First-principles data

bare TiN(100) surface, reaction Ru(tmm)(CO)3 → Ru(tmm)(CO)2* + CO* (Ru(tmm)(CO)3 = tricarbonyl(trimethylenemethane)ruthenium) at a full inhibitor layer of CF3C2H4SH (bound by CF3C2H4SH → C3H4SF3* + ½ H2; 5.6 per nm²), less one molecule per cell,, 1.78 nm² supercell; rev-vdW-DF2//r2SCAN+rVV10 (remark: not checked against measurements; a structure isn't fully relaxed; from a constrained structure, not a true saddle; its electronic state is in doubt); transition-state energy relative to the adsorbed state 3.37 eV
β-Si3N4(0001) with surface group densities of 6.0 nm⁻² (OH) and 6.0 nm⁻² (NH), reaction O-H* + Si(nPr)(OMe)3 → O-Si(nPr)(OMe)2* + MeOH (Si(nPr)(OMe)3 = trimethoxy(propyl)silane), 1.50 nm² supercell; r2SCAN+rVV10 (remark: this method missed its lab check on barriers; a lower path may exist; the slab has a lower form); transition-state energy relative to the adsorbed state 1.20 eV; TS energy relative to separated reactants 0.13 eV